Computed values

EuAu2Ge2 (No. 139) by PBEsol → spin polarization near the Fermi level 73.16 %, maximum spin magnetic moment on a single atom 6.772 μ_B
Ca2Ir2GaSi (No. 99), neutral interstitial oxygen atom (O_i), calculated in a cell of 24 atoms by LDA → DOS within ~0.4 eV of E_F 0.402 states/eV per atom
MgAg6Al (No. 123), cadmium incorporated on the aluminum sublattice (Cd_Al), sublattice concentration 1/4 by LDA → DOS within ~0.4 eV of E_F 0.286 states/eV per atom
Sc2ZnAl3 (No. 194), copper incorporated on the zinc sublattice (Cu_Zn), sublattice concentration 1/6 by PBEsol → substitution energy -0.12 eV
BaPbTa15O32 (No. 146) by MACE-MPA-0 (machine-learned potential) → atomic volume 13.0 A^3/atom
Hf2N2Se (P63/mmc), Si substituting for N, 1 in 16 by HSE06 → unit-cell parameter a 3.673 Å, c lattice constant 13.17 Å, mean distance between the dopant and its 4 nearest neighbours 2.507 Å, relative change in mean atomic volume 3.252 %
IrRh3 (No. 221) by r2SCAN → unit-cell parameter a 3.811 Å
chalcopyrite CuGaSe2, nickel incorporated on the gallium sublattice (Ni_Ga), sublattice concentration 1/10 by vdW-DF2 (remark: doubtful: the moment doesn't fit the electron count, so bands are partly filled on this k-mesh) → net spin magnetization integrated over the cell 2.185 μ_B, maximum spin magnetic moment on a single atom 0.977 μ_B